| Crystal | Symmetry | System | Functional | Remark | Result |
|---|---|---|---|---|---|
| TiV2W | Fm-3m, cubic | P = 3 GPa | r2SCAN | - | volume per atom 14.5 Å3/atom |
| B7N5P2 | I-4m2, tetragonal | - | CAM-B3LYP | doubtful: the k-mesh, or the interpolation on it, may be too coarse | theoretical minimum direct energy gap 7.394 eV |
| N3Nb2Ta | Cm, monoclinic | - | r2SCAN | - | volume per atom 10.8 Å3/atom |
| Mg5NiO6 | C2/m, monoclinic | - | PBEsol | doubtful | electron band mass 4.34 mₑ |
| chalcopyrite Ga0.5Al0.5P | - | - | PET-OMAD-S (machine-learned potential) | - | formation energy from the elements -0.48 eV atom⁻¹ |
| Hg2La3 | I4/mmm, tetragonal | - | HSEsol | - | volume per atom 30.1 Å3/atom |
| VNi | P4/mmm | - | optB86b-vdW | - | theoretical energy band gap 0.00 eV |
| zirconium ditelluride | R-3m, rhombohedral | - | HSE06+D3(BJ) | without LO-TO splitting | highest optical phonon frequency at Γ 234 cm⁻¹ |
| AsIn7N2P4 | R3m, rhombohedral | uniaxial [11-20] strain of -0.75% | r2SCAN | - | mean strain normal to the load axis 0.224 % |
| Co3Cu2Fe | P2/m, monoclinic | - | PET-OMat-S (machine-learned potential) | - | formation energy from the elements 0.13 eV atom⁻¹ |
| InAl6Sb3As4 | C2/m | at 8 GPa | r2SCAN | - | average DOS within approximately ±0.4 eV of the Fermi level 0.302 states/eV per atom |
| Ba2CaO6Ru | I4/m, tetragonal | - | r2SCAN | not the ground state; doubtful; without LO-TO splitting | highest optical phonon frequency at Γ 760 cm⁻¹ |
| AuCa2Cu | P4/mmm, tetragonal | - | HSE06 | - | lowest Γ-point phonon frequency excluding acoustic modes (imaginary reported as negative) 33.62 cm⁻¹ |
| tungsten dinitride | P-6m2, hexagonal | - | N12-SX | - | theoretical minimum direct energy gap 2.144 eV |
| AuCrSe2 | R3m, rhombohedral | - | PET-OMat-S (machine-learned potential) | without LO-TO splitting | highest optical phonon frequency at Γ 258 cm⁻¹ |
| BiCdK2SbSr | I212121, orthorhombic | - | r2SCAN | without LO-TO splitting | highest optical phonon frequency at Γ 160 cm⁻¹ |